Simulation summary

Formula & Symmetry & Method & Minimum first-shell distance around Au [angstrom] & Largest Au–ligand distance in the first coordination shell [angstrom] \\
\hline
Sc$_2$Nb$_2$AuCu & Cm & GGA-PBEsol & 2.779 & 3.196 \\
AuIn4 & C2/m & GGA-PBEsol & 2.802 & 2.805 \\